Calculated properties

Formula; Symmetry; Functional; Result
KMnSb; P4/nmm; r2SCAN+rVV10; energy of formation -0.54 eV/atom
Cu7Si2; P-3m1; r2SCAN meta-GGA; "width of hyperbolic range 0.00 eV; mean interband ε2 from 800 to 2500 nm 13"
LaInAs; P4/nmm; r2SCAN+rVV10; energy of formation -1.17 eV/atom
Mn3Cr2Nb(PO4)6; P1; r2SCAN+U; net moment 0.00 μB/atom
RhNi3W; P2_1/m; r2SCAN meta-GGA; volume 12.1 Å³/atom
RuTa3Ti2; P6_3/mmc; r2SCAN meta-GGA; "wavelength (dip in reflectance) 400 nm; reflectance (dip in reflectance) 48 %"
Rh6SrSiSb3; P-6m2; r2SCAN meta-GGA; mean interband ε2 from 800 to 2500 nm 27
MgZnSe2; P-4m2; HSE06 hybrid DFT; "calculated least direct gap 2.94 eV; calculated band gap with spin-orbit coupling 2.80 eV; calculated least direct gap with spin-orbit coupling 2.80 eV"
Rb2CmTe3O12; C2/m; r2SCAN meta-GGA; volume 16.0 Å³/atom
monoclinic MgB12C2; -; r2SCAN meta-GGA; "mean Bader basin volume (Mg) 5.1 Å³; mean Bader basin volume (B) 6.5 Å³; mean Bader basin volume (C) 13.5 Å³"
Zn5Ag; Amm2; r2SCAN meta-GGA; "permittivity at 633 nm (ε1) -14; permittivity at 633 nm (ε2) 39"
In4LaCa3; P4/mmm; r2SCAN meta-GGA; "mean Bader charge (Ca) 1.31 e; mean Bader charge (La) 1.17 e; mean Bader charge (In) -1.27 e"